First-principles data

Al4 As3 P1 in Pmm2, biaxially strained by +0.75% in the (001) plane
functional: PET-MAD-S 1.6+D3(BJ) (machine-learned potential)
energy relative to the unstrained cell: 0.841 meV/atom
mean in-plane stress, positive in tension: 0.812 GPa

Ge1 N8 Si5 in I-4, biaxially strained by +3% in the (110) plane
functional: PET-OMAD-S+D3(BJ) (machine-learned potential)
energy relative to the unstrained cell: 27.17 meV/atom
mean in-plane stress, positive in tension: 14.28 GPa

ZrTi3Si3Ge in Pm, +1.6% biaxial strain in the (001) plane
functional: PET-OMat-S (machine-learned potential)
energy relative to the unstrained cell: 6.088 meV/atom
mean in-plane stress, positive in tension: 3.753 GPa

TaW in Cmmm, -1.5% uniaxial strain along [001]
functional: MACE-MPA-0 (machine-learned potential)
energy relative to the unstrained cell: 3.006 meV/atom
uniaxial stress, positive in tension: -3.775 GPa